formula, space group, case, theory, remark, result
La6PAs5, C2/m, +1.5% shear strain between [001] and [010], PET-MAD-S 1.6 (machine-learned potential), -, energy relative to the unstrained structure 0.971 meV atom⁻¹; shear stress component 0.703 GPa
Be2ZnS2Se, Cmc21, -, MACE-MPA-0 (machine-learned potential), without LO-TO splitting, highest-frequency Γ mode without LO–TO splitting 509 cm^-1
Sr2OPo, P4/nmm, -, HSE06, -, calculated direct band gap 2.638 eV
In3HfRh8, P3m1, -, PET-MAD-S 1.6 (machine-learned potential), without LO-TO splitting, highest-frequency Γ mode without LO–TO splitting 307 cm^-1